{"compound": "Cu", "system": "slab model of the (0001) surface, around 14 Å in thickness", "method": "GGA-PBE", "average DOS within approximately ±0.2 eV of the Fermi level [states/eV per atom]": 0.331}
{"compound": "tetragonal IrRh2Sn", "space_group": "I4/mmm", "system": "(100) face, slab thickness = 7.9 Å", "method": "GGA-PBE", "average DOS within approximately ±0.2 eV of the Fermi level [states/eV per atom]": 0.893}
{"compound": "rhombohedral PtTe", "space_group": "R-3m", "system": "(11-20) face, slab thickness = 5.9 Å", "method": "GGA-PBE", "average DOS within approximately ±0.2 eV of the Fermi level [states/eV per atom]": 0.611}
{"compound": "tetragonal In", "space_group": "I4/mmm", "system": "(001) face, slab thickness = 20.2 Å", "method": "vdW-DF-cx", "remark": "doubtful", "average DOS within approximately ±0.2 eV of the Fermi level [states/eV per atom]": 0.441}
{"compound": "orthorhombic TiTaGe2", "space_group": "Amm2", "system": "(010) face, slab thickness = 4.5 Å", "method": "GGA-PBEsol", "average DOS within approximately ±0.2 eV of the Fermi level [states/eV per atom]": 1.021}
{"compound": "Pt", "system": "slab model of the (111) surface, thickness of about 14 Å, with substitution of the outermost Pt by Ru", "method": "GGA-PBEsol", "average DOS within approximately ±0.2 eV of the Fermi level [states/eV per atom]": 1.490}
{"compound": "RuCoAl2", "space_group": "P4/mmm", "system": "(110) surface, 6.2 Å film", "method": "PW91", "average DOS within approximately ±0.2 eV of the Fermi level [states/eV per atom]": 1.050}
{"compound": "Ni2GeSi", "space_group": "Pmc21", "method": "GGA-PBEsol", "average DOS within approximately ±0.2 eV of the Fermi level [states/eV per atom]": 0.271}
{"compound": "cubic Mn", "space_group": "Fm-3m", "system": "(001) face, slab thickness = 13.8 Å", "method": "GGA-PBEsol", "remark": "doubtful", "average DOS within approximately ±0.2 eV of the Fermi level [states/eV per atom]": 1.610}
{"compound": "Co2HfSi2", "space_group": "I4/mmm", "system": "(100) surface, 5.5 Å film", "method": "SCAN", "average DOS within approximately ±0.2 eV of the Fermi level [states/eV per atom]": 0.901}
{"compound": "HfZrSi2", "space_group": "P21/m", "system": "(010) surface, 3.8 Å film", "method": "PW91", "average DOS within approximately ±0.2 eV of the Fermi level [states/eV per atom]": 0.630}
{"compound": "TiSi", "space_group": "Cmmm", "method": "WC", "average DOS within approximately ±0.2 eV of the Fermi level [states/eV per atom]": 0.538}
{"compound": "hexagonal MoPI", "space_group": "P63mc", "system": "2D sheet, 4-layer", "method": "LDA", "average DOS within approximately ±0.2 eV of the Fermi level [states/eV per atom]": 0.376}
{"compound": "hcp Ti", "system": "(0001) face, slab thickness = 9.2 Å", "method": "PW91", "average DOS within approximately ±0.2 eV of the Fermi level [states/eV per atom]": 1.666}
{"compound": "orthorhombic NiSb2", "space_group": "Pnnm", "method": "r²SCAN", "average DOS within approximately ±0.2 eV of the Fermi level [states/eV per atom]": 0.386}
{"compound": "Pd2GeSi", "space_group": "Pmn21", "system": "(100) surface, 7.0 Å film", "method": "LDA", "average DOS within approximately ±0.2 eV of the Fermi level [states/eV per atom]": 0.357}